Y,Nb-codoped polar orthorhombic HfO2 (Pca2₁) with 6.25% Y and 6.25% Nb on the cation sites, (001) thin film under -2% epitaxial strain, equal biaxial, one Hf28Y2Nb2O64 SQS supercell, single-domain, Cartesian 1 along the longest lattice vector of the polar cell, 3 along +P with fluorite as the zero of polarization / GGA-PBEsol (remark: not checked against measurements) / substrate-clamped piezoelectric constant d33,f in the out-of-plane direction: -1.86 pm/V
ZrO2 (polar orthorhombic Pca2₁) doped with Y on 12.5% of the cation sublattice and charge-balanced by vacancies on 3.12% of O sites, (001) thin film under +2% epitaxial strain, equal biaxial, one Zr28Y4O62 SQS supercell, single-domain, Cartesian 1 along the longest lattice vector of the polar cell, 3 along +P with fluorite as the zero of polarization / LDA (remark: not checked against measurements; a more distorted form of the stress-free polar phase is lower) / substrate-clamped piezoelectric constant d33,f in the out-of-plane direction: -5.23 pm/V